| Compound | Symmetry | Case | Functional | Bulk resistivity at room temperature [μΩ cm] | expt. |
|---|---|---|---|---|---|
| pyrite-type silicon diphosphide | - | - | DFT (PBEsol) | 14.5 | - |
| D019 WIr3 | - | - | DFT (PBEsol) | 16.3 | - |
| TiMoN | Pmn21 | - | r2SCAN meta-GGA | 27.7 | - |
| NbTa | Cmmm | - | r2SCAN meta-GGA | 18.0 | Nb0.5Ta0.5 (alloy, Im-3m): resistivity 16.66 μΩ cm (300 K, drawn wire) |
| LaScGe2 | Amm2, orthorhombic | - | DFT (PBEsol) | 61.7 | - |
| ScZr3 | Pmm2, orthorhombic | fixed YZr3 cell | r2SCAN meta-GGA | 68.5 | - |
| BaCd4La | F-43m | - | r2SCAN meta-GGA | 45.9 | - |
| tungsten diphosphide (WP2) | C2/m, monoclinic | - | DFT (PBEsol) | 45.2 | - |
| hcp hafnium | - | biaxially strained by +1% in the (10-10) plane | DFT (PBEsol) | 31.6 | unstrained Hf (P63/mmc): resistivity 29.4 μΩ cm (273 K) |
| LaIrCu | P-6m2 | - | DFT (PBEsol) | 39.8 | - |
| La3ScS4 | Cmmm, orthorhombic | - | r2SCAN meta-GGA | 30.0 | - |
| Y2Pd2Ge | Immm, orthorhombic | - | DFT (PBEsol) | 55.8 | - |